Simulation summary

Calculations on monoclinic HfSn3Ge2Si2O16 in C2, No. 5 with PBEsol yield an energy of mixing from Sn2GeSiO8 and Hf2GeSiO8 in the I-4 structure of -3.822 meV/atom.